Computed values

The recoil ejection of SiH from the surface of hydrogen-terminated silicon (110) surface with one H on each topmost atom (10.53 eV center-of-mass recoil of SiH along the outward normal, with its Si atom 1.22 Å below the highest atom and 3 Si-Si bonds to the substrate, cell area 1.25 nm², T = 0 K, one trajectory) was studied in r2SCAN molecular dynamics, where its change in SiH height from 0 to 6.55 fs equals 0.54 Å, its change in SiH height from 0 to 13.41 fs equals 1.05 Å, its change in SiH height from 0 to 21.27 fs equals 1.57 Å, its change in SiH height from 0 to 29.22 fs equals 2.00 Å, its change in SiH height from 0 to 42.22 fs equals 2.57 Å and its change in SiH height from 0 to 55.64 fs equals 3.01 Å.